DFT results

gas-phase ion-pair formation e⁻ + GaHEt → GaH⁻ + C2H5⁺ + e⁻ | PBE0-D3(BJ)//ωB97X-D3(BJ) (remark: not checked against measurements) | thermochemical onset at 0 K: 9.26 eV
alpha-Al2O3 (space group R-3c), vacancy of Al, charge +1, spin 1, about C1 symmetry, nucleus: O with 3 Al at 1.87 to 1.93 Å, with the most spin, mean of 2 alike | DD-PBE0 on HSE06 geometries (remark: the state is in doubt) | ¹⁷O A_iso: -28.5 MHz | A_dip(¹⁷O) (A∥ = A_iso + 2A_dip): -63.7 MHz | eQV_zz/h at the ¹⁷O nucleus: -13.9 MHz | ∫(ρ↑ − ρ↓) dV over the atom's Voronoi cell: 0.822 electrons
O-vacancy defect near the interface between HfO₂ and Si(001), 6.6 Å into the amorphous HfO2 from interface 2, the lower (001) face of Si against HfO2, at a site bonded to 3 Hf | hybrid DFT (HSE06) (remark: one site in one model; one charge is only metastable; a lower structure may be missing; this method missed its lab check; includes rebonding) | ΔQ (+2/0): 23.0 amu^½ Å
YNi4B (space group P6/mmm), r2SCAN structure | PBEsol + Boltzmann transport with a constant relaxation time (remark: the same calculation in r2SCAN missed its lab check on Hall coefficients for a constant mean free path; a component's sign depends on the scattering that is assumed; so anisotropic that a polycrystal's value can lie far from the mean) | weak-field ordinary Hall coefficient at 295 K with the magnetic field along the a axis: 2.13 ×10⁻¹⁰ m³/C | low-field ordinary Hall coefficient RH at 295 K for B ∥ c: 2.88 ×10⁻¹⁰ m³/C | ordinary ⟨RH⟩ (295 K, B → 0, orientation average): 2.38 ×10⁻¹⁰ m³/C
α-Ge, O substitutional (OGe), at the measured lattice, charge -2 | DFT (r2SCAN) (remark: such values missed their lab check; one k-point can split like atoms by about 0.3 eV) | initial-state ΔEB(Ge 2p) w.r.t. perfect crystal (avg. of 2 atoms at r = 3.8 Å from defect center, higher-valued of 2 site types at this r): -0.17 eV | Ge 2p initial-state CLS (binding-energy scale, perfect-crystal reference) of one atom at a distance of 4.0 Å from the defect centre: -0.54 eV | Ge 2p initial-state CLS (binding-energy scale, perfect-crystal reference) of one atom at a distance of 4.2 Å from the defect centre: -0.33 eV | Ge 2p initial-state CLS (binding-energy scale, perfect-crystal reference) of one atom at a distance of 4.3 Å from the defect centre: -0.34 eV | Ge 2p binding-energy shift from the defect-free crystal in the initial-state approximation (average of 4 atoms 4.4 Å from the defect center): -0.61 eV
polar Pca2₁ phase of ZrO₂ with 3.12 cat.% Ba and compensating vacancies on 1.56% of O sites, (001) film at 0% biaxial strain, one quasi-random Zr31BaO63 cell, single domain, axis 1 the long one and 3 along the polarization as counted from fluorite | r2SCAN+rVV10 (remark: not checked against measurements) | d33,f along the film normal: -4.60 pm/V
gas-phase dissociative ionization e⁻ + ScCl3(NCMe) → ScCl3 + MeCN⁺ + 2 e⁻, NCMe: acetonitrile | B2GP-PLYP-D3(BJ)//ωB97X-D3(BJ) (remark: not checked against measurements) | thermochemical onset at 0 K: 13.53 eV
Zr-substituted perovskite SrTiO₃ (1 Zr on Ti sites per 4 formula units), stress-free, space group P1 | HSE06 on r2SCAN+rVV10 geometries (remark: not checked against measurements; its symmetry isn't settled) | calculated band gap: 3.7 eV
CoSi₂ (space group Fm3̄m), Co-site Ru (RuCo), rich limits set by the pure elements or spontaneous vacancies, ignoring other compounds | optB86b-vdW on r2SCAN geometries (remark: not checked against measurements) | heat of solution of bulk ruthenium at the Co-rich limit: 0.93 eV | heat of solution of bulk ruthenium at the Si-rich limit: -0.41 eV
amorphous 10:1:1 indium-gallium-zinc oxide, O atom (bonded to 3 In and 1 Zn; 3.13 Å from the defect) at an O vacancy holding one H (charge -1; as H on metal; the missing O was bonded to 3 In and 1 Zn; nearest metals In at 1.7 Å, In at 2.0 Å, In at 2.3 Å, In at 3.5 Å and In at 3.9 Å) | LAK on r2SCAN geometries (remark: such values missed their lab check; a learned potential made the glass; it may ionize in a larger cell; metals trap two of the electrons, and in HSE06 such forms are almost never as stable as charge +1; the sign means little, as η is near 1) | ¹⁷O quadrupolar coupling constant C_Q: -2.19 MHz
reaction MoO2(acac)2(g) + CH3CH(CH3)OH(g) → Mo(s) + CH3C(CH3)O(g) + 4 CH3CHO(g) + 2 CO(g), acac: acetylacetonate | RPBE//rev-vdW-DF2 (remark: this method missed its lab check, putting depositions too far uphill) | ΔE_rxn (electronic): 4.58 eV | reaction Gibbs energy at 200 °C with all gaseous species at partial pressures of 1 bar: -0.03 eV | reaction Gibbs energy at 300 °C with all gaseous species at partial pressures of 1 bar: -0.89 eV | reaction Gibbs energy at 400 °C with all gaseous species at partial pressures of 1 bar: -1.74 eV
aqueous-phase scission of the silicon–oxygen bond in Si(OH)₃-OSi(OH)₃ (a molecular model for SiO₂) by the HF₂⁻ ion, 6 further explicit waters, etchant at 1 mol/L, associative path | LC-ωPBE-D3(BJ)/SMD//B3LYP-D4 (remark: this method missed its lab check) | free energy of activation ΔG_act (25 °C, max. rise from reactants or any prior minimum): 48.4 kJ mol⁻¹ | common logarithm of the transition-state theory (TST) rate per bond per second in 1 molar etchant at 25 °C: 4.3
antipolar Pbca phase of HfO₂ with 12.5% C substitution on the cation sublattice, stress-free, one quasi-random Hf28C4O64 cell | HSE06 on r2SCAN+rVV10 geometries (remark: not checked against measurements) | E − E_mono: 102.0 meV per formula unit
methylated amorphous SiO₂ with 2.8 Si-CH₃/nm² and 1.4 OH/nm² (model of SiOCH), reaction [C4H10O3Si]H* + Ru(EtCp)2 → [C4H10O3Si]Ru(EtCp)* + EtCpH (Ru(EtCp)2 = bis(ethylcyclopentadienyl)ruthenium) at a full inhibitor layer of butyltrihydroxysilane (bound by Si(nBu)(OH)3 → SiC4H11O3* + H*; 2.8 per nm²), less one molecule per cell,, 1.45 nm² cell | r2SCAN+rVV10 (remark: not checked against measurements; one patch of a glass that a learned potential made; the slab may have a lower form) | ΔE_rxn (separated reactants → adsorbed products): 0.32 eV
vacuum-separated HfO₂ (111) slab containing 2 cation planes and constructed from the non-centrosymmetric orthorhombic structure (space group Pca2_1), polar axis c, with 4 H2O taken up on each face per 45 Å² cell | one-shot HSE06 on r2SCAN+rVV10 orbitals and geometries (remark: not checked against measurements) | relative energy of the parent bulk polymorph, referenced to bulk monoclinic P21/c: 71.9 meV per cation
the reaction BN* → B* + N* on Ni-terminated δ-Ni2Si(100) (axes b < a < c) | r2SCAN+rVV10//rev-vdW-DF2 (remark: not checked against measurements) | reaction energy with each species adsorbed separately: 1.15 eV